DFT results

clean W(110) surface, surface W atom (bonded to 10 W, and to 2 C and Ru of the adsorbate; 0.1 Å below the adsorbate-free surface's top heavy atom; one of 2 alike) beside intact adsorbed tricarbonyl(1,3-cyclohexadiene)ruthenium, θ = 0.88 nm⁻² by PBEsol ΔSCF on r²SCAN+rVV10 geometries (remark: its lab check passed, but had no case like this; partly dissociated, with a bond stretched by over 18%) -> E_B(W 4f7/2) (E_F = 0, calibrated to one experimental line) 31.20 eV, XPS chemical shift of W 4f7/2 from the substrate component -0.19 eV